At the ωB97M-V/SMD//B3LYP-D4 level, the aqueous cleavage of the Si-O bond of Si(OH)$_{3}$-OC(O)CH$_{3}$ (a cluster model of deposited SiO$_{2}$) by H$_{3}$PO$_{4}$ (extra explicit waters: 3, etchant: 1 M, mechanism: associative) (remark: this method missed its lab check) shows a gas-phase electronic component of the free-energy barrier at 25 °C of -137.9 kJ mol⁻¹, a continuum solvation component of the Gibbs free energy barrier at 25 °C of 99.3 kJ mol⁻¹, a ΔZPE‡ at 25 °C of 13.1 kJ mol⁻¹, a thermal enthalpy contribution to ΔG‡ at 25 °C of -6.1 kJ mol⁻¹ and a −TΔS contribution to ΔG‡ at 25 °C of 68.3 kJ mol⁻¹.

At the r2SCAN with half a core hole level, an O atom (neighbours Ga at 1.86 Å (which has 4 O), Ga at 1.89 Å (4 O), Ga at 1.95 Å (5 O)) in amorphous indium-gallium oxide (1:5 In:Ga) (quenched structure 7, no defects, broadening of 1 eV, energy axis shifted so the ZnO peak matches experiment) (remark: such values missed their lab check; a learned potential made the glass) shows an O K-edge absorption threshold (taken at a cross-section of 0.25 Mb) of 533.18 eV, an O K-edge XAS centroid (528–548 eV) of 539.19 eV, a position of the 1st of 3 absorption peaks at the O K edge of 536.0 eV, an absorption peak position E$_{peak}$ at the O K edge (peak 2 of 3) of 540.0 eV and an O K-edge XAS peak energy E$_{peak}$ (3rd of 3) of 544.8 eV.

At the PBEsol level, the band of the skeletal bend at CH bonded to two C and Hf (the lower in wavenumber of 2 such; 2 modes per cell) at the reacting site after the step O-Hf(C5H5)(NMe2)(OH)* + H2O → O-Hf(C5H5)(OH)2* + HNMe2 (earlier: HfCp(NMe2)3 binds at O-H and loses NMe2 as HNMe2, then H2O replaces the grafted group's NMe2 with OH, releasing HNMe2) on (101)-oriented alpha-cristobalite SiO$_{2}$ with 4.9 Q3 Si-OH surface sites per nm² (slab model with a cell area of 1.6 nm²) (remark: not checked against measurements; the product may have lower forms; rough, from few k-points) shows an in-plane infrared intensity I$_{x}$ + I$_{y}$ per cell of 5.0 km/mol.

According to PBEsol ΔSCF on r2SCAN+rVV10 geometries, an O atom (in C5HCuF6O2; bonded to C and Cu; one of 2 alike) of the adsorbed product of the step Si-H* + Cu(hfac)2 → Si-Cu(hfac)* + Hhfac on Si(100)-(2×1), with one H on each dimer atom (coverage 0.85 per nm²) (remark: its lab check passed, but had no case like this; the product may have lower forms; less sure, as electrons probably drifted into a level that the hole pulls down) has an O 1s core-level binding energy (CLBE, from the surface's pre-adsorption vacuum level, aligned to one measured peak) of 536.37 eV.